First-principles data

- Nd₂NiO₄ (space group Fmmm), external pressure of 10 GPa: DFT (PBEsol) longest Nd bond length in the first coordination shell 2.654 Å, ΔV/V0 -5.177 %